formula & symmetry & case & theory & result \\
\hline
monoclinic Sc$_2$GaAlO$_6$ & Cm, no. 8 & +1.5% [100] uniaxial strain & DFT-PBEsol & maximum first-shell bond length around aluminum 2.017 Å; mean ε$_{trans}$ -0.420 % \\
WAl4 & Cm & -0.5% uniaxial strain along [001] & DFT (r2SCAN) & maximum first-shell bond length around aluminum 3.296 Å \\
monoclinic ordered Ga$_{0.25}$Al$_{0.75}$ & C2/m, no. 12 & biaxially strained by +3% in the (001) plane & DFT-PBE & maximum first-shell bond length around aluminum 3.024 Å; strain along the (001) plane normal -2.379 % \\
orthorhombic AlB$_3$N$_4$ & Imm2, no. 44 & pressure: 1 GPa & PBE+D3(BJ) & maximum first-shell bond length around aluminum 1.698 Å; relative volume change -2.958 % \\